crystal, symmetry, case, method, remark, result
4H-silicon carbide, -, "complex formed by Mg on the Si site and a C-on-Si antisite defect (Mg(Si)–C(Si)), on the hexagonal site of Si and the quasi-cubic site of Si, net spin 2 μB at charge 0 and 1 μB at charge -1, in a metastable form at charge -1", r²SCAN, "the spin is unsure; such barriers missed their lab check, and real ones can be far lower", "ΔEb for hole capture, q = -1 (classical, from potential energy curves along the configuration coordinate) 0.13 eV; Marcus barrier for valence-band hole capture by the -1 charge state 0.07 eV"
β-gallium(III) oxide, C2/m, "complex formed by an O vacancy and C on the O site (V(O)–C(O)), on the O site with 3 Ga neighbours at a mean 1.91 Å and the O site with 4 Ga neighbours at a mean 2.01 Å, net spin 1 μB at charge +1 and 0 μB at charge 0, in a metastable form at charge 0", r²SCAN, "one charge is never the lowest (negative U); a lower electronic state was found; such barriers missed their lab check, and real ones can be far lower", classical barrier for electron capture at charge state +1 (configuration-coordinate diagram) 0.24 eV; Marcus barrier for electron capture in charge state +1 0.24 eV
α-Al2O3, R-3c, "interstitial Pt, net spin 0 μB at charge 0 and 1 μB at charge -1, in a metastable form at charge 0", DD-r2SCAN, "one charge is never the lowest (negative U); one vibration describes it poorly; from an extrapolated curve; such barriers missed their lab check, and real ones can be far lower", classical barrier for electron capture at charge state 0 (configuration-coordinate diagram) 0.00 eV; Marcus barrier for electron capture in charge state 0 0.02 eV
baddeleyite-type hafnia, -, "complex formed by an interstitial H atom and Ca on the Hf site (H(i)–Ca(Hf)), net spin 1 μB at charge 0 and 0 μB at charge -1", r²SCAN, "one charge is never the lowest (negative U); such barriers missed their lab check, and real ones can be far lower", classical barrier for electron capture at charge state 0 (configuration-coordinate diagram) 1.55 eV